## (110) Cu₃Ir₆PRh₂S₁₆ surface [I4̄2m, tetragonal]
r2SCAN results
surface energy: 0.89 J/m²

## (100) BHfOs₃ surface [Pm3̄m, cubic]
PBEsol results
surface energy: 3.22 J/m²

## (001) Ac₂O₂Se surface [Pnma, orthorhombic]
r²SCAN+rVV10 results
surface energy: 0.94 J/m²

## (112̄1) Al₂As₄Ga₂SSeZn₂ surface [P3m1, trigonal]
r2SCAN results
surface energy: 0.79 J/m²

## GdCuZn2Cr8S16 [R3m], (10-17) surface
r2SCAN results
remark: may be polar
surface energy: 0.83 J/m²

## (100) Ga₈Ho₃InRu₃ surface [Pm3̄m, cubic]
r2SCAN results
surface energy: 1.53 J/m²

## (101̄) HgKNaSn surface [P2₁/m, monoclinic]
r²SCAN+rVV10 results
surface energy: 0.33 J/m²

## (011̄2) Ba₂IrMgO₆ surface [R3̄m, rhombohedral]
r2SCAN results
surface energy: 0.87 J/m²